Computed values

- ZrSi2 (Cmcm, No. 63), Bi diffusion by exchange with a vacancy, replacing Si, paired with a vacancy on the Si sublattice, axis lengths c < a < b, element-rich limits from the pure elements or spontaneous vacancy formation, ignoring other compounds: optB86b-vdW on r2SCAN geometries (remark: the same calculation in r2SCAN missed its lab check; diffusion in real samples may be far faster) activation energy for diffusion including vacancy formation in the zirconium-rich limit 0.54 eV, activation energy for diffusion including vacancy formation in the silicon-rich limit 1.54 eV
- MoC (P-6m2, No. 187), Re diffusion by exchange with a vacancy, at a Mo lattice site with a paired Mo vacancy, rich limits bounded by the pure elements or by spontaneously forming vacancies, no competing compounds included: r²SCAN (remark: this method missed its lab check; a structure wasn't relaxed in its final electronic state; diffusion in real samples may be far faster) activation energy for diffusion including vacancy formation in the molybdenum-rich limit 9.24 eV, activation energy for diffusion including vacancy formation in the carbon-rich limit 8.81 eV
- OsAl (Pm-3m), Ga migration by the vacancy mechanism, on Os's site, paired with a vacancy of Os, rich limits set by the pure elements or spontaneous vacancies, ignoring other compounds: optB86b-vdW on r2SCAN geometries (remark: the same calculation in r2SCAN missed its lab check; an upper bound; diffusion in real samples may be far faster) activation energy for diffusion including vacancy formation in the osmium-rich limit 4.08 eV, activation energy for diffusion including vacancy formation in the aluminum-rich limit 3.34 eV
- Ru2Al3 (I4/mmm, No. 139), Sb diffusion by exchange with a vacancy, initial Sb substitution on the Ru sublattice with an Ru vacancy, most stable pair places Sb on an Al site, chemical-potential bounds set by the pure elements or zero vacancy formation energy, no other compounds considered: PBEsol on r2SCAN geometries (remark: the same calculation in r2SCAN missed its lab check; an upper bound; diffusion in real samples may be far faster) activation energy for diffusion including vacancy formation in the ruthenium-rich limit 5.41 eV, activation energy for diffusion including vacancy formation in the aluminum-rich limit 3.73 eV